Within PBEsol on rescaled r2SCAN geometries, a free-standing 0.79 nm thick (10-10) film of NbSi₂ (No. 180) (11 atomic layers, both faces Si-terminated and cut 0.66 Å above the next Si layer, 300 K, current along [0001]) (remark: not checked against measurements) is found to have a ballistic conductance per width (Fermi level shifted by -0.2 eV) of 4.66 G₀/nm, a ballistic conductance per width (Fermi level shifted by -0.1 eV) of 2.95 G₀/nm, a ballistic conductance per width (Fermi level shifted by +0.1 eV) of 3.64 G₀/nm and a ballistic conductance per width (Fermi level shifted by +0.2 eV) of 3.69 G₀/nm.
Within optB88-vdW on rev-vdW-DF2 geometries, an ordered monolayer of the phosphonic acid C6H7O3P (R-PO(OH)2 → RPO3* + H2, R = phenyl) on bare Au(111) (3.43 molecules per nm², 1 per cell) (remark: this kind of calculation missed its lab check; such changes were mostly too negative; noisy by about 0.05 eV; without the herringbone reconstruction) is found to have a change in work function on coating of -0.21 eV.